Computed values

compound, space group, system, functional, remark, result, lab value
MgLi₂GeS₄, I4̄, "neutral sulfur vacancy (VS), supercell of 32 atoms", PBE0-1/3, -, theoretical widest band gap in the vicinity of the Fermi level 4.390 eV; theoretical HOMO-LUMO energy gap ΔEHL 4.390 eV, -
VNb₄C₅, C2/m, "sulfur-on-carbon substitution (S_C) (next to 4 Nb and 2 V), 1-in-15 replacement", HSE06, -, substitution energy E_sub 0.01 eV, -
ZnHg₂SeTe₂, Cm, -, PET-OMat-S+D3(BJ) (machine-learned potential), -, softest optical mode frequency at q = 0 (negative if unstable) 19.88 cm⁻¹, -
AlIn₂ScN₄, P2/m, "arsenic-on-nitrogen substitution (AsN) (next to 2 Al, 3 In and 1 Sc), 1-in-16 replacement", optB88-vdW, doubtful: it includes the strain energy of another functional's geometry, substitution energy E_sub 2.97 eV, -
BiIn₁₀Au₄, P1̄, -, r2SCAN, -, length of lattice vector a 4.688 Å; lattice constant b 8.253 Å; lattice parameter c 10.92 Å, -
Nb4InSiC2, P-6m2, "neutral Nb vacancy (site 2 of 2), 32-atom cell, from the pure elements", HSE06, doubtful: it includes the strain energy of another functional's geometry, formation energy 3.63 eV, -
PdMn₂Sc₃Ge₃, Amm2, "(010) surface, 5.6 Å thin film", HSE06, not the ground state; doubtful, WF 3.59 eV, -
KPb2C2O6F, P63/mmc, -, rVV10, -, direction-averaged hole mass mh (harmonic mean) 3.107 m0, -
Mo₃V, Immm, "(010) surface, 6.5 Å thin film", LDA, doubtful: it includes the strain energy of another functional's geometry, γ_surf 3.50 J m⁻², -
YNi3Si3, I4/mmm, "Cu substituting for Ni (5-fold site), 1 in 12", rMS-RPBEl, doubtful: it includes the strain energy of another functional's geometry, substitution energy E_sub 0.99 eV, -
Ga₂SeS, Pmn2₁, "2D form, number of layers: 1", GW (G₀W₀@r²SCAN), -, theoretical band gap Eg 3.93 eV, -
delafossite YCuO2, R-3m, -, r2SCAN, -, theoretical widest band gap in the vicinity of the Fermi level 2.920 eV; theoretical HOMO-LUMO energy gap ΔEHL 2.920 eV, YCuO2 (phase not stated): optical gap = 3.5 eV
ZnMnCr₂F₈, C2/m, -, r2SCAN, not the ground state, ΔHf -2.71 eV/atom, -
La3Ga4Cl, I4/mcm, "Ge substituting for Ga, 1 in 16", r2SCAN, -, length of lattice vector a 8.186 Å; lattice parameter c 11.43 Å; mean dopant-site bond length (CN = 3) 2.669 Å; relative change in volume per atom -0.274 %, -
Sc5Co4Ga, P4/mmm, "(110) surface, 8.8 Å film", HSE06, doubtful: it includes the strain energy of another functional's geometry, γ_surf 1.65 J m⁻², -
NiK₂O₂, I4/mmm, "(110) surface, 8.3 Å thin film", PBEsol, -, VBM depth below vacuum 4.02 eV, -
BiBaS₂F, P4/nmm, "(100) surface, 10.3 Å thin film", HSE06, -, γ_surf 0.50 J m⁻², -
MoTaN₂, P3̄m1, -, PET-OMat-S (machine-learned potential), -, mean atomic volume 10.5 Å^3/atom, -
Mo₄V₃Ta, Pmmm, "titanium-on-vanadium substitution (Ti_V) (site 1 of 2), 1-in-12 replacement", PET-OMat-S (machine-learned potential), -, substitution energy E_sub 0.22 eV, -
Al₄Ga₂N₃As₃, P3m1, "silicon-on-arsenic substitution (SiAs) (next to 1 Al and 3 Ga), 1-in-9 replacement", HSE06, doubtful: it includes the strain energy of another functional's geometry, substitution energy E_sub 1.12 eV, -
MnIr3, P63/mmc, -, r²SCAN+rVV10, not the ground state, total magnetic moment per atom 0.56 μB/atom, -
Zn₂HgSSe₂, I4̄m2, -, HSE06, -, length of lattice vector a 4.057 Å; lattice parameter c 17.46 Å; theoretical density 6.025 g/cc; mean distance to the closest neighbouring atom 2.459 Å; minimum distance between any two atoms 2.393 Å, -
A15 Mo, -, "(001) surface, 8.1 Å thin film", HSE06, doubtful: it includes the strain energy of another functional's geometry, γ_surf 3.15 J m⁻², Mo (Im-3m): mean surface energy = 2.6 J/m²
MgSr₃O, Pm3̄m, "fluorine-on-oxygen substitution (FO), 1-in-8 replacement", rMGGAC, -, DOS within ~0.4 eV of EF 0.625 states/eV per atom, -